Simulation summary

Formula & System & Theory & Remark & Quadrupole coupling C_Q of ¹⁷O [MHz] & Field-gradient asymmetry η \\
\hline
a-In-Ga-O (cation ratio In:Ga = 1:5) & O atom (bonded to 3 Ga; 2.70 Å from the defect) at an O vacancy holding one H (charge -1; as H on metal; the missing O was bonded to 1 In and 2 Ga; nearest metals Ga at 1.4 Å, Ga at 1.6 Å, In at 2.4 Å, Ga at 2.8 Å and Ga at 3.4 Å) & DFT-r2SCAN & such values missed their lab check; a learned potential made the glass; metals trap two of the electrons, and in HSE06 such forms are almost never as stable as charge +1 & 5.86 & 0.20 \\
a-In-Ga-O (cation ratio In:Ga = 2:1) & O atom (bonded to 3 In and 1 Ga; 2.85 Å from the defect) at an O vacancy holding one H (charge +1; as H on metal; the missing O was bonded to 2 In and 2 Ga; nearest metals Ga at 1.8 Å, In at 2.2 Å, Ga at 2.3 Å, In at 2.4 Å and Ga at 3.4 Å) & DFT-r2SCAN & such values missed their lab check; a learned potential made the glass; the structure isn't a minimum in HSE06 & -2.55 & 0.30 \\